DFT results

## GdPtPb (P-62m, no. 189)
DFT (r2SCAN) results
theoretical band gap: 0.0 eV

## CsCu2ScBr6 (P-1, no. 2)
r2SCAN+rVV10 results
formation energy: -1.3 eV/atom

## NbMoSi4 (P6422, no. 181)
DFT (r2SCAN) results
formation energy: -0.5 eV/atom

## PbSnO4 (P2/c, no. 13)
r2SCAN+rVV10 results
formation energy: -1.5 eV/atom